Formula & Case & Theory & Highest normal-mode frequency (harmonic) [cm⁻¹] \\
\hline
[Hf(C6H5O3)(OH)3(H2O)] in water & distorted octahedral, singlet, ligand bound by 1 carbonyl O and 1 phenolic O; ligand, in any protonation state: maltolate & B3LYP-D4/C-PCM with no outer waters & 3849 \\
[Ag(C2H2N3)2]⁻(aq) & linear, singlet, ligand bound by 2 ring N; ligand, in any protonation state: 1,2,4-triazole & B3LYP-D4/C-PCM with no outer waters & 3243 \\
[La(C6H5O7)(OH)(H2O)5]⁻(aq) & square antiprismatic, singlet, ligand bound by 2 carboxyl O, protonated at alcohol O; ligand, in any protonation state: citrate & B3LYP-D4/C-PCM with no outer waters & 3836 \\
monocation [Ce(C4H5NO4)(H2O)6]⁺ in water solution & tricapped trigonal prismatic, doublet, ligand bound by 1 amine N and 2 carboxyl O; ligand, in any protonation state: L-aspartate & B3LYP-D4/C-PCM with no outer waters & 3845 \\
aqueous [Ag(C2H4NO2)2]⁻ & distorted T-shaped, singlet, ligand bound by 2 amine N and 1 carboxyl O; ligand, in any protonation state: glycinate & B3LYP-D4/C-PCM with no outer waters & 3549 \\
[Sn(C10H12N2O8)(H2O)2] in water & square antiprismatic, singlet, ligand bound by 2 amine N and 4 carboxyl O; ligand, in any protonation state: ethylenediaminetetraacetate & B3LYP-D4/C-PCM with no outer waters & 3805 \\
aqueous [Sn(C2H3O2)(OH)4(H2O)]⁻ & octahedral, singlet, ligand bound by 1 carboxyl O; ligand, in any protonation state: acetate & B3LYP-D4/C-PCM with no outer waters & 3794 \\
[Ti(C2H3O3)(OH)(H2O)4]²⁺(aq) & octahedral, singlet, ligand bound by 1 alcohol O, protonated at carboxyl O; ligand, in any protonation state: glycolate & B3LYP-D4/C-PCM with no outer waters & 3820 \\
aqueous [Fe(C2H3O2)2(H2O)4] & octahedral, quintet, ligand bound by 2 carboxyl O; ligand, in any protonation state: acetate & B3LYP-D4/C-PCM with no outer waters & 3835 \\
[Fe(C6H4O2)3]³⁻(aq) & octahedral, sextet, ligand bound by 6 phenolic O; ligand, in any protonation state: catecholate & B3LYP-D4/C-PCM with no outer waters & 3182 \\
[Cu(C7H5O3)(OH)]⁻(aq) & linear, singlet, ligand bound by 1 carboxyl O, protonated at phenolic O; ligand, in any protonation state: salicylate & B3LYP-D4/C-PCM with no outer waters & 3797 \\
aqueous [TiCl3(H2O)3] & octahedral, doublet & B3LYP-D4/C-PCM with no outer waters & 3815 \\